YNi2P2 (I4/mmm), r2SCAN structure by HSE06 + Boltzmann transport with a constant relaxation time (remark: the same calculation in r2SCAN missed its lab check on Hall coefficients for a constant mean free path) => ordinary R$_{H}$ at 295 K (H ∥ a, low-field limit, negative if electron-like) 1.27 ×10⁻¹⁰ m³/C, R$_{H}$ (ordinary, B → 0, B ∥ c, T = 295 K, negative if electron-like) 1.47 ×10⁻¹⁰ m³/C, directional mean of the ordinary Hall coefficient for ω$_{cτ}$ ≪ 1 at 295 K (R$_{H}$ < 0 for electrons) 1.34 ×10⁻¹⁰ m³/C
Si-N bond-breaking reaction in wet etching of silicon nitride by aqueous HF plus H$_{3}$O⁺ (cluster model Si(NHSiH$_{3}$)$_{2}$(NH$_{2}$)-NH$_{2}$), 3 further explicit waters, etchant at 1 mol/L, its parts already together, a second alternative to the lowest path found, associative path by LC-ωPBE-D3(BJ)/SMD//B3LYP-D4 (remark: this method missed its lab check; rough, as a constrained structure stands in for a saddle; ωB97M-V's Si-N barriers are far below those from measured etch rates) => effective activation Gibbs energy at 25 °C (maximum rise above the lowest preceding minimum, reactants included) 45.2 kJ mol⁻¹
GaN in the sodium chloride structure with Mg occupying 4.17% of the cation positions and O occupying 4.17% of the anion positions, unstressed, disorder represented by a single Ga$_{46}$Mg$_{2}$N$_{46}$O$_{2}$ quasirandom cell by HSE06 on r2SCAN+rVV10 geometries (remark: not checked against measurements) => valence band offset relative to the wurtzite phase (anion-aligned) 0.18 eV, CBM relative to wurtzite CBM (aligned at the anions) -1.01 eV
SiClOC(CH3)(CHC(CH3)(O)) adsorbed on Si-terminated MnP-type RhSi(011) (axes b < a < c) by optB88-vdW//rev-vdW-DF2 (remark: the same calculation in rev-vdW-DF2 missed its lab check) => E$_{form}$ relative to CH$_{4}$, H$_{2}$O, SiH$_{4}$, HCl and H$_{2}$ gases 0.95 eV
process BI(g) + e⁻ → B⁺(g) + I(g) + 2e⁻ by ωB97M-V//ωB97X-D3(BJ) (remark: not checked against measurements) => thermochemical onset at 0 K 11.60 eV
ZrO$_{2}$ (Pca2₁) doped with Ti at 12.5% of the cation sublattice, (111) epitaxial film, -2% biaxial strain, alloy modeled by one Zr$_{28}$Ti$_{4}$O$_{64}$ SQS by r2SCAN+rVV10 => mean net Bader charge of Ti 2.35 e, mean net Bader charge of Zr 2.68 e, mean net Bader charge of O -1.32 e
reaction Al(Me-amd)* → Al* + Me-amd* on Rh(111), Me-amd: N,N'-dimethylacetamidinate by rev-vdW-DF2 (remark: this method puts whole depositions too far uphill) => reaction energy with each species adsorbed separately 0.51 eV
a-InGaZnO$_{4}$ model prepared by cooling at 3 K/ps, Ga atom (bonded to 6 O; 4.00 Å from the defect) at an O vacancy (charge +2; the missing O was bonded to 2 In, 1 Ga and 1 Zn; nearest metals In at 2.0 Å, Zn at 2.1 Å, Ga at 2.3 Å, In at 2.8 Å and In at 2.8 Å) by HSE06 on r2SCAN geometries (remark: such values missed their lab check; a learned potential made the glass; includes a lasting rearrangement of the glass) => ⁷¹Ga NMR quadrupolar coupling parameter C_Q -14.4 MHz
an O vacancy near the interface of amorphous Al2O3 on amorphous InGaZnO4, 1.4 Å into the amorphous Al2O3 from interface 2, total charge 0, reaction: the O vacancy + H2 → 2 H on its cations by HSE (remark: one path at one site in one model; not checked against measurements) => E$_{IS}$ relative to neutral site + H$_{2}$(g) 0.35 eV, E$_{TS}$ − E(site⁰) − E(H$_{2}$, gas) 1.71 eV, final-state energy relative to the isolated neutral site and gas-phase H$_{2}$ -0.32 eV
rutile SnO$_{2}$, substitutional phosphorus on the oxygen site, q = +5, P relaxed off-site to a vacancy–interstitial-like geometry, no electron–phonon scattering, defect density 1e20 cm⁻³ by r2SCAN + T-matrix and Boltzmann transport (remark: this method missed its lab check on dopants that give free carriers; its structure depends on the supercell's size) => mean phonon-defect scattering rate τ⁻¹ at 1.5 THz from the mass perturbation V$_{M}$ alone 0.012 ns⁻¹, mean phonon-defect scattering rate τ⁻¹ at 2 THz from the mass perturbation V$_{M}$ alone 0.037 ns⁻¹, mean phonon-defect scattering rate τ⁻¹ at 3 THz from the mass perturbation V$_{M}$ alone 0.19 ns⁻¹, mean phonon-defect scattering rate τ⁻¹ at 4 THz from the mass perturbation V$_{M}$ alone 1.7 ns⁻¹, mean phonon-defect scattering rate τ⁻¹ at 6 THz from the mass perturbation V$_{M}$ alone 22 ns⁻¹, mean phonon-defect scattering rate τ⁻¹ at 8 THz from the mass perturbation V$_{M}$ alone 9.8 ns⁻¹
Cl⁻-induced In–O bond scission in the In$_{2}$O$_{3}$ model cluster In(OH)$_{2}$(H$_{2}$O)-OIn(OH)$_{2}$(H$_{2}$O) in water, explicit solvation by 3 further H2O, 1 mol dm⁻³ etchant, mechanism in which the metal first coordinates the new ligand by ωB97M-V/SMD//B3LYP-D4 (remark: this method missed its lab check; the metal has fewer neighbors than in many solids, so may react far more easily than its film; the metal may hold too few waters; ωB97M-V's barriers on metals are below measured ones; forms with a further bridge, which can be much lower, were left out) => gas-phase electronic contribution to ΔG‡ at 25 °C 69.4 kJ mol⁻¹, continuum solvation contribution to ΔG‡ at 25 °C -17.1 kJ mol⁻¹, zero-point energy contribution to the Gibbs free energy of activation at 25 °C -3.1 kJ mol⁻¹, finite-temperature enthalpy correction to the Gibbs free energy barrier (without ZPVE) at 25 °C -1.0 kJ mol⁻¹, −TΔS‡ at 25 °C -0.3 kJ mol⁻¹
hydroxylated monoclinic HfO$_{2}$($\bar{1}$11) surface (2.3 terminal OH/nm², 2.3 bridging OH/nm²), O atom (bonded to H and C, and to Hf of the surface; donating an H bond to O) of intact adsorbed CF3COOH, areal coverage of 0.76 per square nanometer by PBEsol ΔSCF on r2SCAN+rVV10 geometries (remark: its lab check passed, but had no case like this; at best metastable, as a reacted form is lower; a bond of the surface opens) => O 1s core-level binding energy (CLBE, from the surface's pre-adsorption vacuum level, aligned to one measured peak) 537.63 eV, E$_{B}$(O 1s) − E$_{B}$(substrate O 1s) 2.28 eV
the reaction Mo(C2H5)F5* → Mo(C2H4)F5* + H* on Mo(110) by harmonic transition-state theory on rev-vdW-DF2 (remark: this method missed its lab check on barriers; only an estimate, as no saddle converged; a reactant or product has no intact minimum) => base-10 logarithm of the per-site reverse rate constant in s⁻¹ at 300 °C and unit coverages 4.8
amorphous InGaZnO_x (In/Ga/Zn molar ratio 4/2/3), O atom (bonded to 1 In and 2 Ga; 3.58 Å from the defect) at an O vacancy holding two H (charge 0; as two H on metals; the missing O was bonded to 3 In; nearest metals In at 2.0 Å, In at 2.2 Å, In at 2.3 Å, Ga at 3.0 Å and Zn at 3.1 Å) by r²SCAN (remark: not checked against measurements; a learned potential made the glass; with the core hole its sign may differ) => initial-state O 1s binding energy relative to the average for oxygen in the defect-free film 0.26 eV, defect-induced initial-state shift in the O 1s binding energy of the same atom 0.04 eV
c-BN, substitutional manganese on the boron site, most favourable atomic arrangement for each defect charge by HSE (remark: the spin is unsure; not checked against measurements) => E(+1/0) - E$_{VBM}$ 1.78 eV, dε(+1/0)/dP, referenced to the VBM 12 meV/GPa, pressure coefficient of E$_{C}$ − ε(+1/0) -9 meV/GPa
wurtzite AlN, antisite nitrogen on the aluminum sublattice, total spin moment of 2 μB in the -2 charge state and 1 μB in the -3 charge state, with a metastable structure in the -3 charge state by DD-r2SCAN + one-dimensional multiphonon theory with HSE06 coupling (remark: such values missed their lab check badly, and real capture can be far faster) => σ$_{n}$(T = 300 K) for direct multiphonon capture of an electron at a defect of charge -2 7.3e-19 cm²